1. CuY3GeSe7(0001) in #173: DFT-r2SCAN (remark: may be polar) surface energy 0.63 J/m²
2. Ni6Sc2B in #225: DFT-r2SCAN crystal density 7.10 g/cm3, E_compound − E_competing phases -16 meV atom⁻¹, cohesive energy (E_coh) 5.17 eV atom⁻¹, total density of states (TDOS) at EF 0.53 per eV per atom
3. double perovskite WMgCa2O6: DFT-r2SCAN B0 150 GPa
4. Cd2SiTe4 in #121: DFT-HSE06 theoretical minimum direct energy gap 2.45 eV
5. Mg2SrSb2(0001) in #164: DFT-r2SCAN surface energy 0.56 J/m²
6. Zr2Sr3O7 in #139: diffusion Monte Carlo on cohesion (with LDA's fixed nodes) E_coh (DMC) 6.50 eV atom⁻¹
7. GeSi2S6 in #15: DFT-r2SCAN theoretical bandgap energy 2.06 eV
8. Al4Ba in #139: DFT-r2SCAN net magnetization 0.00 Bohr magnetons per atom
9. AlKRb2O3 in #12: DFT-r2SCAN modulus of rigidity (G) 19 GPa, elastic modulus (E) 49 GPa
10. Cr23C6 in #225: DFT-r2SCAN B0 76 GPa
11. GaMnCuSe3 in #8: r²SCAN+rVV10 mean atomic volume 22.5 Å3/atom
12. Rb3AuPb4 in Pmmn: r²SCAN+rVV10 B0 16 GPa
13. zinc blende ZnS in #216: DFT-r2SCAN crystal density 4.14 g/cm3, cohesive energy (E_coh) 3.19 eV atom⁻¹; vs observed: density 4.09 g/cm³ (sphalerite), cohesive energy 609 kJ/mol (zinc blende)
14. Si2C6H18S(201) in #15: DFT-r2SCAN surface energy 0.02 J/m²
15. Ca2H3Br in P-3m1, (10-10) surface: DFT-r2SCAN surface energy 0.50 J/m²
16. AlInZnS4 in #82: DFT-r2SCAN mean atomic volume 22.7 Å3/atom
17. MgNa2GeO4 in #13: r²SCAN+U net magnetization 0.00 Bohr magnetons per atom
18. Nb3Te2 in #139: PBEsol+DMFT at 600 K with a fixed double counting, paramagnetic energy gap from paramagnetic DMFT 0.0 eV, DMFT quasiparticle mass enhancement m*/mb 1.09, DMFT Sommerfeld coefficient Cel/T per formula unit 6.0 mJ/(mol K²), instantaneous local moment (DFT+DMFT) 1.746 μ_B, DMFT local moment m_loc on long timescales 0.10 μ_B
19. Sc2Al in P63/mmc: revTPSS mean atomic volume 20.9 Å3/atom
20. Ti8Sb in #139: r²SCAN+DMFT at 600 K with a fixed double counting, paramagnetic energy gap from paramagnetic DMFT 0.0 eV, DMFT quasiparticle mass enhancement m*/mb 1.19, DMFT Sommerfeld coefficient Cel/T per formula unit 26.8 mJ/(mol K²), largest equal-time local moment along one axis in DMFT 1.64 μ_B, maximum persistent local moment μ_loc (one Cartesian component, paramagnetic DMFT) 0.14 μ_B
21. NaGaO2 in Pna21: DFT-HSE06 theoretical bandgap energy 4.66 eV
22. InRbTe2 in #140: the Wannier-Mott model (on r²SCAN's masses and permittivity) (remark: by the Wannier-Mott model) theoretical Eb of the optical-gap exciton 0.10 eV
23. AcVO4 in I41/amd: r²SCAN+U net magnetization 0.00 Bohr magnetons per atom
24. Ca2VO3 in C2/m: r²SCAN+U largest local moment 2.25 μ_B, magnetisation μ0M 0.00 T, energy of the lowest non-ferromagnetic order relative to the ferromagnetic state -89 meV per magnetic atom